First-principles data

alpha-quartz GeO2 (#154), (0001) surface, 7.7 Å thick layer; DFT-PBEsol; E_vac − E_VBM: 8.25 eV
gallium aluminum arsenide (Ga2AlAs3) (#6), neutral vacancy on the Al sublattice (V(Al)) (site 2 of 2), 24-atom cell, chemical potentials of the pure elements; DFT (LDA) (remark: doubtful: it includes the strain energy of another functional's geometry); energy of formation: 3.89 eV